Calculated properties

Compound	Symmetry	Case	Functional	Remark	Isotropic ⁷³Ge hyperfine constant [MHz]	Anisotropic ⁷³Ge hyperfine coupling constant b (A∥ = a + 2b) [MHz]
rutile GeO2	P42/mnm	vacancy of Ge, charge -3, spin 1/2, about C1 symmetry, nucleus: Ge with 6 O at 1.74 to 1.97 Å, 1.91 Å from the atom with the most spin	r2SCAN on HSE06 geometries	the isotropic part lacks core polarization	10.7	0.34